Computed values

At the r2SCAN meta-GGA level, orthorhombic NiO$_3$Se (Pnma, no. 62) (-4.5% (001) biaxial strain, out-of-plane dimension fixed) (remark: not the ground state; doubtful) shows a hole effective mass (harmonic mean over directions) of 1.982 m_0. At the TASK level, CsMg2Ca2As3 (Pmmm) shows a hole effective mass (harmonic mean over directions) of 1.054 m_0. At the mBJ level, RbKC2O2 (Cmcm) (+3% uniaxial strain along [010]) (remark: doubtful) shows a hole effective mass (harmonic mean over directions) of 4.342 m_0. At the TM level, tetragonal BaCrO$_4$ (I4$_1$/a, no. 88) (under uniaxial strain of -1.5% in the [100] direction) (remark: doubtful) shows a hole effective mass (harmonic mean over directions) of 2.485 m_0. According to mBJ, rhombohedral CMgN$_2$ (R-3m, no. 166) has a hole effective mass (harmonic mean over directions) of 1.334 m_0. According to mTASK, monoclinic Br$_2$H$_2$OSZr$_2$ (Pm, no. 6) has a hole effective mass (harmonic mean over directions) of 1.076 m_0 and a median optical transition energy of 7.106 eV. According to r2SCAN meta-GGA, orthorhombic Al$_4$As$_4$GaP (Imm2, no. 44) has a hole effective mass (harmonic mean over directions) of 0.282 m_0, a Hill shear modulus of 46.92 GPa, a Young's modulus (Voigt–Reuss–Hill average) of 117.4 GPa, a VRH Poisson's ratio of 0.251 and a H$_V$ (empirical estimate) of 7.085 GPa. According to HSE06 hybrid DFT, tetragonal MgO$_4$W (I4$_1$/a, no. 88) (remark: doubtful) has a hole effective mass (harmonic mean over directions) of 1.708 m_0. At the r2SCAN meta-GGA level, tetragonal O$_4$TaYb (I4$_1$/amd, no. 141) (remark: 4f levels left out) shows a hole effective mass (harmonic mean over directions) of 1.964 m_0, a Hill shear modulus of 34.22 GPa, a Young's modulus (Voigt–Reuss–Hill average) of 95.50 GPa, a C$_{11}$ of 265.0 GPa and a C$_{12}$ of 94.56 GPa. At the GGA-PBEsol level, rhombohedral Mn$_2$O$_6$TiZn (R3, no. 146) (-1.5% (0001) biaxial strain) shows a hole effective mass (harmonic mean over directions) of 0.916 m_0, a largest local magnetic moment (spin contribution) of 3.699 μ_B, a total energy per atom referenced to zero strain of 4.825 meV per atom and a direction-averaged in-plane stress σ$_{ip}$ (positive for tension) of -5.269 GPa. According to r2SCAN meta-GGA, monoclinic CsGe$_2$H$_6$K (Pm, no. 6) has a hole effective mass (harmonic mean over directions) of 1.112 m_0, a Hill shear modulus of 6.24 GPa, a Young's modulus (Voigt–Reuss–Hill average) of 15.80 GPa, a VRH Poisson's ratio of 0.267 and a longitudinal acoustic velocity (polycrystalline average) of 2.673 km/s. At the LDA (VWN) level, hexagonal CoKO$_2$ (P6$_3$/mmc, no. 194) shows a hole effective mass (harmonic mean over directions) of 5.192 m_0. According to r2SCAN meta-GGA, SrMgO4 (C2) (+1.5% biaxial strain in the (100) plane) has a hole effective mass (harmonic mean over directions) of 1.808 m_0, a median optical transition energy of 10.06 eV, a total energy per atom referenced to zero strain of 2.917 meV per atom and a direction-averaged in-plane stress σ$_{ip}$ (positive for tension) of 2.840 GPa. At the SCAN+rVV10 level, tetragonal ordered Cs$_{1.5}$Rb$_{0.5}$Se (P-4m2, no. 115) shows a hole effective mass (harmonic mean over directions) of 2.045 m_0. At the r2SCAN meta-GGA level, monoclinic C$_3$LuSc$_3$ (Cc, no. 9) shows a hole effective mass (harmonic mean over directions) of 0.187 m_0. At the r2SCAN meta-GGA level, Bi2GeN2O2 (P-3m1) shows a hole effective mass (harmonic mean over directions) of 1.033 m_0 and a median optical transition energy of 4.692 eV.